DFT results

formula	space group	functional	electron effective mass along the lightest direction [m0]	m_e* (heaviest direction) [m0]	electron DOS mass m_de [m0]	effective density of states for electrons at T = 300 K [cm⁻³]	effective mass of holes [m0]	hole effective mass along the lightest direction [m0]
Ca3Ni2O7	Cmc21	DFT-HSE06	0.26	18	0.50	8.8e+18	1.6	1.1
Cu3SiO4	I-42m, tetragonal	DFT-HSE06	1.8	7.8	2.6	1.1e+20	6.6	5.7
Sb2TeSe2	R3m, rhombohedral	HSE06+SOC	0.15	0.39	0.30	4.1e+18	0.23	0.21
Hg3SeS2	Cc	HSE06+SOC	0.028	0.031	0.024	9.1e+16	0.76	0.62
Co2N (cobalt nitride)	Pnnm, orthorhombic	DFT-HSE06	0.45	2.3	2.6	1e+20	0.62	0.47
Ag2HgGeO4	Fmm2, orthorhombic	HSE06+SOC	0.18	0.34	0.27	3.5e+18	2.6	1.9
Ba2GaGeN	P2_1/m, monoclinic	DFT-HSE06	0.34	1.0	0.91	2.2e+19	0.24	0.089
BaYMn2O5	P4/nmm	DFT-HSE06	0.42	31	1.3	3.6e+19	0.64	0.42
Cd2Sn2SbAs3	C2, monoclinic	HSE06+SOC	0.019	0.025	0.016	5e+16	0.32	0.20
Ti5TaO12 (titanium tantalum oxide)	C2/m, monoclinic	DFT-HSE06	0.95	1.4	1.4	4.3e+19	1.6	0.89
3R-TaS2	R3m, rhombohedral	DFT-HSE06	1.3	7.8	3.6	1.7e+20	1.7	1.3
Rb3YU2Te6 (rubidium yttrium uranium telluride)	C2/m, monoclinic	DFT-HSE06	0.37	0.70	0.77	1.7e+19	5.1	3.4
BiSiTe3	R-3, rhombohedral	HSE06+SOC	0.10	0.68	0.16	1.6e+18	0.36	0.31